Formula	System	Theory	Remark	Result
CH$_2$OH on Ru(0001) with 1.3 dmpd nm⁻² preadsorbed	1.59 nm² cell, dmpd: 2,4-dimethylpentadienyl	r2SCAN+rVV10//rev-vdW-DF2	the same calculation in rev-vdW-DF2 missed its lab check on clean surfaces	formation energy (gas-phase references: CH$_4$, H$_2$O, H$_2$) 0.95 eV
Rh(EtCp) adsorbed on Rh(100)	-	rev-vdW-DF2	this method missed its lab check	formation energy relative to Rh(s), CH$_4$(g) and H$_2$(g) 5.30 eV
cyclic C(CH$_2$CO)CHCHCHCH adsorbed on the Ir(100) surface	-	optB88-vdW//rev-vdW-DF2	the same calculation in rev-vdW-DF2 missed its lab check	formation energy (gas-phase references: H$_2$O, CH$_4$, H$_2$) 5.10 eV